First-principles data

Compound; Space group; Case; Functional; Remark; Result; experiment
W2RuNi2Si4; No. 156; -; r2SCAN+rVV10; -; calculated energy band gap 0.00 eV; -
InSeO3F; No. 2; -; r2SCAN; -; "E_onset (α = 10 μm⁻¹) 4.839 eV; R(589 nm) 9.237 %; index of refraction at 589 nm 1.873; extinction coefficient k at 589 nm 0.000; index of refraction at 193 nm 2.103; extinction coefficient k at 193 nm 0.803"; -
CuHg2GaSe4; No. 40; -; PBEsol; -; energy per atom referenced to the I-4 atomic arrangement 9.593 meV atom⁻¹; -
GdNi2P2; No. 139; +1.6% uniaxial strain along [100]; PBEsol+DMFT; -; "largest long-lived d-shell local moment in the paramagnetic state 0.018 μ_B; maximum equal-time d-shell moment 0.968 μ_B; mass enhancement m*/m 1.146"; -
BaPbBr; No. 166; -; rev-vdW-DF2; without LO-TO splitting; highest optical phonon frequency at Γ 122 cm^-1; -
C20Br14N4; No. 2; at 3 GPa; rVV10; doubtful; directionally averaged hole effective mass (harmonic mean) 1.806 m_e; -
Ti4O5; No. 87; +3% uniaxial strain along [001]; r2SCAN; -; mean ε_trans -0.548 %; -
4Hb-tantalum diselenide; -; +2.4% biaxial strain in the (10-10) plane; r2SCAN+D3(BJ); -; "cell parameter along the c axis 25.82 Å; density 8.232 g/cm^3; average nearest-neighbour interatomic distance 2.588 Å; shortest bond length from Se to its first coordination sphere 2.586 Å; d_max from Se to its first coordination shell 2.614 Å; (10-10) out-of-plane strain -0.795 %"; "unstrained TaSe2 (4H(b), P63/mmc): a = 3.46, c = 25.18 Å; unstrained TaSe2 (α): density = 8.6 g/cm³"
HfSe3 (hafnium triselenide); No. 11; -0.75% uniaxial strain along [010]; r2SCAN+D3(BJ); -; atomic volume 23.3 Å³/atom; -
BeHgCdS3; No. 44; -; rSCAN; doubtful: it includes the strain energy of another functional's geometry; formation energy from the elements -0.66 eV/atom; -
ordered Rb0.4Na0.6Br; No. 12; -1% uniaxial strain along [001]; r2SCAN; -; electron effective mass 0.37 m_e; -
Cd2Al3GaSe8; No. 5; -; LDA; doubtful: it includes the strain energy of another functional's geometry; formation energy from the elements -0.71 eV/atom; -